Calculated properties

Calculations on the reaction SiMe3(NMe2) → C5H14NSi* + H* (by C-H scission; SiMe3(NMe2) = (dimethylamino)trimethylsilane) on clean Ru(10-10) surface (0.92 nm² surface unit cell) with r²SCAN+rVV10 (remark: r2SCAN+rVV10's magnetism here may be an artefact) yield a Bader charge of the reacting C atom at the transition state of -0.95 e and a Bader charge of the reacting H atom at the transition state of -0.04 e.
Calculations on the reaction C-H* + RuO4 → C-(RuO4·H)* at a full inhibitor layer of 1,3-dimethylimidazol-2-ylidene (bound by IMe + H* → C5H9N2*; 0.7 per nm²) on methylated amorphous SiO2 (a model of SiOCH), with 2.8 Si-CH3 and 1.4 OH per nm² (1.45 nm² cell) with r²SCAN+rVV10 (remark: an unconfirmed saddle; one patch of a glass that a learned potential made; the slab may have a lower form) yield a Bader charge of the reacting C atom at the transition state of -0.79 e and a Bader charge of the reacting H atom at the transition state of 0.42 e.
Calculations on the reaction Ru(tmm)(CO)3 → C7H5O3Ru* + H* (by C-H scission; Ru(tmm)(CO)3 = tricarbonyl(trimethylenemethane)ruthenium) at a full inhibitor layer of 3-hexyne (bound by hexyne → C6H9* + ½ H2; 3.4 per nm²) on clean W(110) surface (1.48 nm² surface unit cell) with r²SCAN+rVV10 yield a Bader charge of the reacting C atom at the transition state of -0.55 e and a Bader charge of the reacting H atom at the transition state of -0.14 e.
Calculations on the reaction Ru(EtCp)2 → C14H17Ru* + H* (by C-H scission; Ru(EtCp)2 = bis(ethylcyclopentadienyl)ruthenium) at a full inhibitor layer of butanal (bound by butanal → C4H7O* + ½ H2; 5.9 per nm²), less one molecule per cell, on clean Mo(110) surface (1.54 nm² surface unit cell) with r²SCAN+rVV10 yield a Bader charge of the reacting C atom at the transition state of -0.23 e and a Bader charge of the reacting H atom at the transition state of -0.26 e.